## Pd5AuIn6 (space group P2/m, monoclinic)
DFT-PBEsol results
remark: without LO-TO splitting
highest phonon wavenumber at q = 0 (without LO–TO splitting): 163 cm^-1

## MnRh3Pt (space group P21/m)
DFT-PBEsol results
remark: not the ground state; without LO-TO splitting
highest phonon wavenumber at q = 0 (without LO–TO splitting): 250 cm^-1